Computed values

1. BaSr3Ir [P21]: r2SCAN+rVV10 magnitude of CQ(Ir) 171 MHz, max. NQR freq. (Ir) 91.8 MHz
2. CsHgAsSe3 [P21/c, monoclinic]: r2SCAN+rVV10 magnitude of CQ(Hg) 425 MHz, max. NQR freq. (Hg) 213 MHz
3. intermetallic HfAuZn11 [C2/m, monoclinic]: r²SCAN magnitude of CQ(Au) 105 MHz, max. NQR freq. (Au) 57.2 MHz
4. intermetallic PdAu [Pmma, orthorhombic]: r²SCAN magnitude of CQ(Au) 15.9 MHz, max. NQR freq. (Au) 8.87 MHz
5. intermetallic VRu2Pt [P4/mmm, tetragonal]: r²SCAN magnitude of CQ(Ru) 12.6 MHz, max. NQR freq. (Ru) 3.34 MHz, zz component of the Pt electric-field-gradient tensor in its principal axis system -3.66 ×10²¹ V/m², EFG asymmetry parameter η at the Pt site 0.00
6. Rb6OBr3 [R-3c, rhombohedral]: r2SCAN+rVV10 magnitude of CQ(O) 0.052 MHz, max. NQR freq. (O) 0.016 MHz, zz component of the Br electric-field-gradient tensor in its principal axis system -0.79 ×10²¹ V/m², EFG asymmetry parameter η at the Br site 0.54, magnitude of CQ(Br) 5.92 MHz, max. NQR freq. (Br) 3.10 MHz
7. Ti3Co2Au [P4/mmm]: r²SCAN magnitude of CQ(Au) 152 MHz, max. NQR freq. (Au) 75.9 MHz
8. BiSbTe3 [P2/m, monoclinic]: r2SCAN+rVV10 magnitude of CQ(Sb) 4.04 MHz, max. NQR freq. (Sb) 1.21 MHz
9. intermetallic V2RuIr [P21/m, monoclinic]: r²SCAN magnitude of CQ(Ir) 131 MHz, max. NQR freq. (Ir) 65.6 MHz
10. MgAg3Au [Cmcm]: r²SCAN magnitude of CQ(Au) 151 MHz, max. NQR freq. (Au) 75.8 MHz
11. Ba3Ir(CN)3 [P63/m, hexagonal]: r²SCAN magnitude of CQ(Ir) 679 MHz, max. NQR freq. (Ir) 339 MHz, zz component of the C electric-field-gradient tensor in its principal axis system -5.25 ×10²¹ V/m²
12. Bi2IrSe4Cl [C2/m, monoclinic]: r2SCAN+rVV10 magnitude of CQ(Ir) 174 MHz, max. NQR freq. (Ir) 94.4 MHz
13. RbAuPSe2S [C2/m]: r2SCAN+rVV10 magnitude of CQ(Au) 637 MHz, max. NQR freq. (Au) 318 MHz
14. Pd2PtAgAu4 [P4/mmm]: r²SCAN magnitude of CQ(Au) 54.4 MHz, max. NQR freq. (Au) 30.3 MHz
15. intermetallic BaAuGa2 [Cmcm, orthorhombic]: r²SCAN magnitude of CQ(Au) 179 MHz, max. NQR freq. (Au) 102 MHz
16. MgHgPtO4 (magnesium mercury platinum oxide) [Imma, orthorhombic]: r²SCAN magnitude of CQ(Hg) 265 MHz, max. NQR freq. (Hg) 135 MHz
17. Mg2Ir2Sn [C2/c]: r²SCAN magnitude of CQ(Ir) 403 MHz, max. NQR freq. (Ir) 203 MHz
18. Hf3Ir3GaGe2 (hafnium iridium gallium germanide) [P-62m, hexagonal]: r²SCAN magnitude of CQ(Ir) 129 MHz, max. NQR freq. (Ir) 65.2 MHz
19. SrAuGa2Sn [Imm2]: r²SCAN magnitude of CQ(Au) 157 MHz, max. NQR freq. (Au) 84.0 MHz
20. CsAu(NH3) [C2/c, monoclinic]: r²SCAN magnitude of CQ(Au) 223 MHz, max. NQR freq. (Au) 119 MHz
21. intermetallic Sc3Ni2Au [P4/mmm, tetragonal]: r²SCAN magnitude of CQ(Au) 95.0 MHz, max. NQR freq. (Au) 47.5 MHz
22. intermetallic ScIr2Ga [P4/mmm, tetragonal]: r²SCAN magnitude of CQ(Ir) 288 MHz, max. NQR freq. (Ir) 144 MHz
23. LaIr4Ge2 [P42/mnm]: r²SCAN magnitude of CQ(Ir) 196 MHz, max. NQR freq. (Ir) 98.3 MHz
24. Cs2HgS2 (cesium mercury sulfide) [Pbam, orthorhombic]: r2SCAN+rVV10 magnitude of CQ(Hg) 741 MHz, max. NQR freq. (Hg) 371 MHz